| Compound | Functional | Remark | Fragmentation energy at 0 K [eV] |
|---|---|---|---|
| gas-phase dissociation ZnMe(CH2SiMe3)⁺ → ZnMe + CH2SiMe3⁺ (rearranged) | ωB97M-V//ωB97X-D3(BJ) | not checked against measurements | 1.13 |